Calculated properties

hexagonal Re2C (space group P6_3/mmc) ((10-10) top surface, current in that plane and perpendicular to [-12-10], single crystal with fully diffuse surfaces) was studied in r2SCAN + a Boltzmann size-effect model (remark: not checked against measurements; its bulk resistivity comes from a calculation that missed its lab check), where its ρ_film (5 nm, 295 K) equals 7.09 micro-ohm cm, its ρ_film (10 nm, 295 K) equals 5.78 micro-ohm cm and its ρ_film (20 nm, 295 K) equals 5.06 micro-ohm cm.
hcp Pb (space group P63/mmc) ((10-10) top surface, current in that plane and perpendicular to [-12-10], single crystal with fully diffuse surfaces) was studied in r2SCAN + a Boltzmann size-effect model (remark: the phonons aren't converged; the lattice has imaginary phonons at 295 K in one or more functionals), where its ρ_film (5 nm, 295 K) equals 30.1 micro-ohm cm, its ρ_film (10 nm, 295 K) equals 27.5 micro-ohm cm and its ρ_film (20 nm, 295 K) equals 26.2 micro-ohm cm.